Computed values

[r2SCAN+rVV10] α-cristobalite SiO2(101) surface with 4.9 single silanol groups per nm², band of the O-H stretch of hydrogen-bonded OH bonded to Si (the lower in wavenumber of 2 such; one mode per cell) at the reacting site after the step O-H* + Hf(OiPr)4 → O-Hf(OiPr)3* + iPrOH, 1.6 nm² cell (remark: not checked against measurements; the product may have lower forms): I_IR per cell (E ⊥ surface) = 200 km/mol
[r2SCAN+rVV10] amorphous InGaZnO4 with 6.9 OH per nm², band of the O-H stretch of weakly hydrogen-bonded OH bonded to Ga (one mode per cell) at the reacting site before the step O-H* + Si(OEt)4 → O-Si(OEt)3* + EtOH, 1.2 nm² cell (remark: not checked against measurements; one small patch, and a learned potential made the glass): I_IR per cell (E ⊥ surface) = 1.0 km/mol